Calculated properties

At the EAM (force field) level, Ni₄Au₂Fe (R-3m) shows a V/N of 13 Å³ per atom.